Computed values

Rb3NaTh2Te6 (C2/m) | r2SCAN+rVV10 | heat of formation -1.41 eV atom⁻¹
Y5Ga2Sn (I4/mcm) | r2SCAN | average Bader volume per Y atom 19.8 Å^3 | average Bader volume per Ga atom 33.3 Å^3 | average Bader volume per Sn atom 45.9 Å^3
monoclinic Rh2Ir3S8 (C2/m) | r2SCAN | Im ε_inter at ħω = 3 eV 15 | Im ε_inter at ħω = 5 eV 7.0
LiNdP4N8 (Pnma) | r2SCAN shifted to the HSE06 gap | zero-frequency electronic refractive index 2.04 | high-frequency dielectric constant 4.17 | refractive index at 589 nm 2.08 | long-wavelength refractive-index anisotropy 0.024 | Δn(589 nm) 0.028 | Abbe number 41
orthorhombic TaReSi (Ima2) | r2SCAN | heat of formation -0.55 eV atom⁻¹
monoclinic Mn2Fe (Cm) | r2SCAN | logarithmic volume derivative of the magnetic moment 0.85 | bulk modulus 95.3 GPa
monoclinic YbTaH7 (P21/m) | HSE06 | theoretical Eg^dir 1.16 eV | theoretical fundamental gap including spin–orbit effects 0.62 eV | theoretical Eg^dir (with SOC) 0.62 eV
monoclinic PdAu2Sn6 (C2/m) | r2SCAN | occupation n_4d per Pd atom 9.3 | Pd 4d-band center vs. EF (occupied states) -3.74 eV | occupation n_5d per Au atom 9.6 | Au 5d-band center vs. EF (occupied states) -5.31 eV | occupation n_5s per Sn atom 1.6 | Sn 5s-band center vs. EF (occupied states) -7.24 eV
hexagonal TiSe (P-6m2) | r2SCAN | electronic density of states at the Fermi level N(EF) 0.17 per eV per atom
monoclinic MgSn(AsO4)2 (C2/m) | r2SCAN | dNN(As–O) 1.63 Å | dNN(Mg–O) 1.98 Å | dNN(Sn–O) 2.02 Å
tetragonal Rb2PdI2Br4 (I4/mmm) | r2SCAN+rVV10 | rubidium electric field gradient (Vzz) 1.37 ×10²¹ V/m² | rubidium electric field gradient (EFG) asymmetry parameter 0.00 | size of the Rb NMR quadrupolar coupling CQ 4.42 MHz | highest-frequency Rb NQR line 2.21 MHz | iodine electric field gradient (Vzz) 118 ×10²¹ V/m² | iodine electric field gradient (EFG) asymmetry parameter 0.00
trigonal Hf2MoC3 (P-3m1) | r2SCAN | CIELAB lightness L* 73 | color coordinate a* -2 | CIE b* 5 | chroma in the CIE L*a*b* colour space 5
monoclinic Sr2Rh2Sb (C2/c) | r2SCAN | partial DOS of Sr 4d states at EF per eV and Sr atom 0.12 | partial DOS of Rh 4d states at EF per eV and Rh atom 0.17 | partial DOS of Sb 5s states at EF per eV and Sb atom 0.021 | partial DOS of Sb 5p states at EF per eV and Sb atom 0.16
triclinic La13Gd3O24 (P1) | r2SCAN | occupation n_4f per Gd atom 7.1 | Gd 4f-band center vs. VBM (occupied states) -1.98 eV | occupation n_2p per O atom 4.8 | O 2p-band center vs. VBM (occupied states) -1.16 eV
orthorhombic RbOH·H2O (Cmc21) | r2SCAN | average partial charge on rubidium by Bader partitioning 0.88 e | average partial charge on oxygen by Bader partitioning -1.34 e | average partial charge on hydrogen by Bader partitioning 0.60 e
orthorhombic TaVSi (Pnma) | r2SCAN | 44 component of the elastic stiffness tensor in Voigt notation 155 GPa | 55 component of the elastic stiffness tensor in Voigt notation 123 GPa | 66 component of the elastic stiffness tensor in Voigt notation 186 GPa
tetragonal La5Zn4Sn (P4/mmm) | r2SCAN | partial DOS of La 5d states at EF per eV and La atom 1.09 | partial DOS of La 4f states at EF per eV and La atom 0.11 | partial DOS of Zn 3d states at EF per eV and Zn atom 0.015 | partial DOS of Sn 5s states at EF per eV and Sn atom 0.041 | partial DOS of Sn 5p states at EF per eV and Sn atom 0.35
orthorhombic RbHPo (Amm2) | r2SCAN+rVV10 | volume-normalised absorption cross-section of a small spherical particle in water over 400–700 nm 33 μm²/μm³ | volume-normalised absorption cross-section of a small spherical particle in water over 700–1350 nm 0.29 μm²/μm³
rhombohedral Hf2Ta5Fe6 (R-3m) | r2SCAN | logarithmic volume derivative of the magnetic moment 1.97 | bulk modulus 172 GPa
triclinic C24H32N6O2S4 (P-1) | r2SCAN + SOC | VB spin splitting 0.00 meV | VB spin-splitting coefficient α 0.00 eV Å | conduction-band spin splitting Δc 0.00 meV | k-linear conduction-band spin-splitting coefficient 0.00 eV Å
rhombohedral Pd2Zn3 (R-3m) | r2SCAN | ωp 6.55 eV | rms Fermi velocity ⟨v_F²⟩^(1/2) 11.2 ×10⁵ m/s | ρ0 × λ 13.1 ×10⁻¹⁶ Ω m² | minimum plasma frequency 4.90 eV | largest principal value of ωp 7.24 eV | resistivity scaling figure of merit ρλ for the best axis 11.0 ×10⁻¹⁶ Ω m²
Pt4Cu3 (R3) | r2SCAN | unscreened free-electron (Drude) plasma energy 2.99 eV | lowest bare plasma energy over all polarisations 2.70 eV | plasmonic figure of merit −ε′/ε″ at 633 nm 0.65 | solar absorptance of an opaque sample 29 % | daylight transmittance of a 10 nm film 19 % | bandwidth of hyperbolic dispersion 0.00 eV
orthorhombic MgRhZn (Imma) | r2SCAN | CIELAB lightness L* 77 | color coordinate a* 3 | CIE b* 7 | chroma in the CIE L*a*b* colour space 8
orthorhombic LaYTi2O6 (Pmc21) | r2SCAN+U | average Bader volume per La atom 17.4 Å^3 | average Bader volume per Y atom 12.3 Å^3 | average Bader volume per Ti atom 7.8 Å^3 | average Bader volume per O atom 12.7 Å^3